Zn3S2Te [P3m1], +2% biaxial strain in the (0001) plane, other dimensions held; HSEsol; calculated smallest valence-to-conduction band gap at the same k-point: 1.268 eV
NbTaP₂ [Imm2]; r2SCAN meta-GGA (remark: doubtful: it includes the strain energy of another functional's geometry); heat of formation: -1.07 eV per atom
Cd2SeTe [R3m]; DFT (PBEsol); total energy with respect to the Pmc21 structure: 4.29 meV per atom
AgMo₄ [Fmmm], uniaxial strain ∥ [010]: -1.5%; DFT (PBE); calculated band gap E_g: 0.00 eV